When tetragonal GeSe₂ in I4/mcm (in the unit cell of PbSe₂) is calculated with DFT (PBEsol) (remark: doubtful: differences from other cells or methods may come from unequal k-meshes, smearings or other settings; without LO-TO splitting), the highest optical phonon frequency at Γ is 227 cm^-1.

We ran r2SCAN meta-GGA on orthorhombic Mo₄WNb in Cmm2 and found that its DOS near EF (about ±0.2 eV) is 0.472 states/eV per atom, its ħω_p (directional average) is 7.274 eV and its orientationally averaged ρλ figure of merit is 7.903 10⁻¹⁶ Ω m².

We ran HSE06 hybrid DFT on Ca5Sb2OTe in P4/mmm and found that its bulk modulus K is 48 GPa.

We ran r2SCAN meta-GGA on monoclinic HfSnSi₂O₈ in C2/m and found that its D_calc is 6.663 g cm⁻³, its average nearest-neighbor distance is 1.837 angstrom, its a-axis lattice constant is 9.033 angstrom, its b lattice parameter is 5.882 angstrom, its lattice constant c is 4.516 angstrom and its angle between the a and c axes of the conventional cell is 91.34 °.

When Ba2GaSbO6 in Fm-3m is calculated with DFT-LDA, the heat of formation is -2.5 eV atom⁻¹.

We ran HLE17 on rhombohedral In₂Zn₃O₆ in R3m (biaxially strained by +1.5% in the (0001) plane) and found that its calculated band gap Eg is 1.9 eV. In experiments on unstrained In2Zn3O6 (lamellar, wurtzite-type ZnO slabs interspersed with InO3 lamella, R-3m), the band gap is 2.6 eV.

When Pb2Ge7Si in Cm is calculated with MACE-MPA-0 (machine-learned potential), the isotropic shear modulus μ (Hill approximation) is 23.01 GPa, the Young's modulus E in the Hill approximation is 60.04 GPa, the highest Γ-point phonon frequency of the simulation cell is 310.4 cm^-1, the Voigt-Reuss-Hill Poisson ratio ν_VRH is 0.305, the vL (polycrystal) is 3.681 km/s and the transverse acoustic velocity vT in polycrystalline form is 1.951 km/s.

We ran MACE-MPA-0 (machine-learned potential) on rhombohedral Ga₃Al₂CuO₈ in R3m and found that its isotropic shear modulus μ (Hill approximation) is 76.90 GPa, its Young's modulus E in the Hill approximation is 201.9 GPa, its highest Γ-point phonon frequency of the simulation cell is 682.4 cm^-1, its ΔE_mix vs. F4̄3m CuGa₅O₈ and F4̄3m CuAl₅O₈ is 32.58 meV/atom, its Voigt-Reuss-Hill Poisson ratio ν_VRH is 0.313 and its vL (polycrystal) is 7.335 km/s.

We ran MACE-MPA-0 (machine-learned potential) on cubic AuZnV₆ in Pm3̄ and found that its lowest ω_opt(Γ) (< 0 if imaginary) is 72.73 cm^-1.

We ran DFT (PBEsol) on tetragonal PtCaN in P4/mmm and found that its lowest ω_opt(Γ) (< 0 if imaginary) is 140.7 cm^-1, its ρph(300 K) in the ab plane is 34.10 μΩ-cm, its 300 K lattice-scattering resistivity along c is 1.520 μΩ-cm and its mean free path le of conduction electrons at 300 K is 28.72 nm.

We ran DFT (PBEsol) on orthorhombic PdNO₂F₆ in Cmmm (at 1.5 GPa) and found that its DOS near EF (about ±0.2 eV) is 0.637 states/eV per atom, its spin polarization ratio near the Fermi energy is -53.58 % and its largest atomic spin magnetic moment is 0.331 μB.

We ran rVV10 on trigonal ordered PtTe₁.₅S₀.₅ in P3̄m1 and found that its isotropic shear modulus μ (Hill approximation) is 26.20 GPa, its Young's modulus E in the Hill approximation is 66.85 GPa, its stiffness matrix element C11 is 132.6 GPa, its stiffness matrix element C12 is 46.16 GPa, its stiffness matrix element C13 is 33.26 GPa and its stiffness matrix element C33 is 41.22 GPa.

We ran r²SCAN+D3(BJ) on rhombohedral AgLi₄Cl₅ in R3m and found that its effective mass of electrons is 0.81 m_0.

We ran SevenNet-0 (machine-learned potential) on CuBiTe in Pmn21 (remark: doubtful: it relaxed to a cell whose proportions differ from the given one's by over 8%; without LO-TO splitting) and found that its highest optical phonon frequency at Γ is 140 cm^-1.

When tetragonal ordered IrIn₀.₅Ga₀.₅ in P4/mmm is calculated with r2SCAN meta-GGA (remark: without LO-TO splitting), the highest optical phonon frequency at Γ is 228 cm^-1.

When orthorhombic ordered Ga₀.₇₅Al₀.₂₅N in Amm2 (uniaxial strain ε = +3% along [001]) is calculated with r2SCAN meta-GGA, the d_max from Al to its first coordination shell is 1.911 angstrom and the mean strain normal to the load axis is -1.010 %.